formula, space group, system, theory, remark, result
triclinic C10H10Cl2HgN6O2, "P-1, triclinic", at 1 GPa, optPBE-vdW, -, computed band gap 2.20 eV
Nb4TeS7, P3m1, -, GFN1-xTB (tight binding), doubtful: it relaxed to a cell whose proportions differ from the given one's by over 8%, average DOS within approximately ±0.4 eV of the Fermi level 1.047 states/eV per atom
tetragonal Au4Ga3Sb, "I4/mmm, tetragonal", -, r²SCAN, -, ΔEf -0.09 eV atom⁻¹
Ba3Sr3Pb2SbGe3, C2, -, PBEsol, -, atomic volume 33.4 Å³ per atom
CaAgTeF, P4/nmm, -, PET-MAD-S 1.6 (machine-learned potential), -, shear modulus (VRH average) 24.19 GPa; Hill-averaged Young's modulus 63.73 GPa; C11 100.6 GPa; C12 38.97 GPa; C13 43.51 GPa; C33 73.95 GPa
monoclinic Cu3AuPd6, "C2, monoclinic", -, SevenNet-l3i5 (machine-learned potential), -, lowest zone-centre optic mode frequency (negative when imaginary) 49.47 cm-1
SnTiS2Se2, P-1, -, LDA, doubtful: it includes the strain energy of another functional's geometry, ΔEf -0.84 eV atom⁻¹
rutile VO2, P42/mnm, -, PBEsol+DMFT, -, maximum dynamically screened moment of a d shell in the paramagnetic state 0.653 Bohr magnetons; largest instantaneous d-shell moment m_inst 1.572 Bohr magnetons; QP mass enhancement 2.033
orthorhombic CuIrSnSe4, "Imma, orthorhombic", -, r²SCAN, -, computed minimum direct energy gap 0.504 eV
trigonal ZrTaNb, "P3m1, trigonal", -, MS1, -, atomic volume 19.2 Å³ per atom
monoclinic Mn4CuAgGa2, "Pm, monoclinic", on the lattice of V4CuAgGa2, r²SCAN, -, average DOS within approximately ±0.2 eV of the Fermi level 0.495 states/eV per atom; spin polarization ratio near the Fermi energy -31.04 %; largest atomic spin magnetic moment 3.723 Bohr magnetons
Co2Cu4AgTi, Pmm2, -, MACE-MPA-0 (machine-learned potential), without LO-TO splitting, maximum zone-center phonon frequency (no LO-TO splitting) 234 cm-1